We ran r2SCAN meta-GGA on monoclinic Al2Pb2O5 (C2/c, monoclinic) and found that its heat of formation is -2.29 eV atom⁻¹.
We ran r2SCAN meta-GGA on TiCoRhBe (F-43m) and found that its heat of formation is -0.58 eV atom⁻¹.
We ran HSE06+D3 on rhombohedral Y2CBr2 (R-3m, rhombohedral) and found that its heat of formation is -1.54 eV atom⁻¹.
We ran r²SCAN+rVV10 on orthorhombic Na5KH5F (Pmmn, orthorhombic) and found that its heat of formation is -0.71 eV atom⁻¹.